DFT results

La3Ir7Zn2 in R-3m; r2SCAN (remark: metallic, and in good metals electrons carry most of the heat); bulk over shear modulus: 2.70; longitudinal sound speed: 4.35 km/s; transverse sound speed: 2.17 km/s; mean sound speed: 2.43 km/s; Debye temperature: 275 K; minimum lattice thermal conductivity: 0.70 W/(m K)
cesium bismuth bromide (CsBi2Br7) in P-1; HSE06; calculated band gap: 3.67 eV
lanthanum silver oxide (LaAgO2) in R-3m; r2SCAN; volume: 19.4 Å³ per atom
Mn2Co4GaSn intermetallic in R-3m; r2SCAN; nearest neighbours (Mn–Co): 2.42 Å; nearest neighbours (Co–Ga): 2.46 Å; nearest neighbours (Co–Sn): 2.54 Å
C14H16B2FeO4 in C2/m; HSE06; calculated band gap: 4.74 eV
K3SbSeS3 in R3c; r2SCAN+rVV10 shifted to the HSE06 gap; refractive index at long wavelengths: 2.05; electronic permittivity: 4.21; refractive index at 589 nm: 2.15; birefringence at long wavelengths: 0.064; birefringence at 589 nm: 0.087; Abbe number: 13
CsPb2CeCl8 in P2/m; r2SCAN+U; electron mass (at 2° from [101]): 7.1 m_e
potassium lithium neptunium sulfide (K2LiNp2S6) in C2/m; r2SCAN+rVV10; mean Bader basin volume (K): 21.7 Å³; mean Bader basin volume (Li): 4.1 Å³; mean Bader basin volume (Np): 18.6 Å³; mean Bader basin volume (S): 34.0 Å³